Pd2Au3In8 in Cmmm
functional: N12
calculated band gap: 0.00 eV

TaZrHfS<sub>6</sub> in P312, No. 149, point defect Hf<sub>i</sub><sup>0</sup>, 27-atom cell
functional: r2SCAN+D3(BJ)
maximum atomic displacement in the host lattice: 0.082 Å

Ti<sub>3</sub>CrC<sub>2</sub>N<sub>2</sub> in P4mm, No. 99, point defect V<sub>C</sub><sup>0</sup> (next to 1 Cr and 5 Ti), 32-atom cell
functional: PBEsol+DMFT
maximum long-time d-shell magnetic moment in the paramagnetic phase: 2.869 μB
largest instantaneous d-shell magnetic moment: 3.175 μB

YLaP<sub>2</sub>(11-20) surface in R-3m, No. 166, 10.2 Å film
functional: r2SCAN
mean distance to the closest neighbouring atom: 2.826 Å
extent of the slab's atomic coordinates along the surface normal: 8.271 Å
closest atom–atom distance: 2.716 Å

In<sub>10</sub>Li<sub>2</sub>PrLa in I4/mmm, No. 139
functional: MACE-MPA-0 (machine-learned potential)
volume per atom: 25.4 Å^3/atom

CdZn2S3 in Imm2, neutral S vacancy (next to 1 Cd and 3 Zn), 30-atom cell
functional: HSE06
calculated largest gap near E<sub>F</sub>: 2.706 eV
calculated gap between the highest occupied and lowest unoccupied levels: 2.706 eV

HfScLuO<sub>5</sub> in Cmc2<sub>1</sub>, No. 36, point defect Cl<sub>O</sub> (site 2 of 5), 1 in 20
functional: HSE06
a-axis length: 3.990 Å
b: 10.58 Å
lattice parameter c: 10.74 Å
volume change per atom: 0.292 %

HfRaS<sub>3</sub> in Amm2, No. 38, point defect S<sub>i</sub><sup>0</sup>, 30-atom cell
functional: PBEsol
maximum atomic displacement in the host lattice: 0.488 Å

Pd<sub>3</sub>Sr<sub>2</sub> in C2/c, No. 15, point defect Ta<sub>Sr</sub>, 1 in 12
functional: PBEsol
electronic DOS in a window of about ±0.4 eV centered on the Fermi energy: 0.425 states/eV per atom

Mn<sub>2</sub>LaSiN in Cmcm, No. 63, point defect Fe<sub>Mn</sub>, 1 in 12
functional: PBEsol
remark: not the ground state
electronic DOS in a window of about ±0.4 eV centered on the Fermi energy: 0.755 states/eV per atom
near-E<sub>F</sub> spin polarization: -12.58 %
total spin moment m<sub>s</sub> of the cell: 13.19 μB
maximum local spin moment: 1.424 μB

Mg<sub>2</sub>NaCsSb<sub>2</sub> in P4mm, No. 99
functional: r2SCAN-L
calculated largest gap near E<sub>F</sub>: 1.143 eV
calculated gap between the highest occupied and lowest unoccupied levels: 1.143 eV

Rb2BaCd2S4 in C2/m
functional: AK13
remark: doubtful
directionally averaged hole effective mass (harmonic mean): 2.222 m_e

ordered PdGe<sub>0.5</sub>Si<sub>0.5</sub> in P4mm, No. 99, point defect Ag<sub>Pd</sub> (10-fold site), 1 in 16
functional: vdW-DF3-opt1
remark: doubtful: it includes the strain energy of another functional's geometry
ΔE<sub>sub</sub>: 1.76 eV

alpha-Y<sub>2</sub>NCl<sub>3</sub>, point defect V<sub>Cl</sub><sup>0</sup> (8-fold site), 24-atom cell, from the pure elements
functional: SCAN+rVV10
remark: doubtful: it includes the strain energy of another functional's geometry
ΔE<sub>f</sub>: 4.73 eV

Pt<sub>2</sub>YGe<sub>2</sub> in Cmme, No. 67, point defect Pb<sub>Ge</sub> (4-fold site), 1 in 12
functional: PET-MAD-S 1.6 (machine-learned potential)
remark: doubtful: it relaxed to a cell whose proportions differ from the given one's by over 8%
ΔE<sub>sub</sub>: 1.21 eV

InHgTlBr<sub>5</sub>Cl in P1, No. 1
functional: HSE06
calculated band gap: 3.22 eV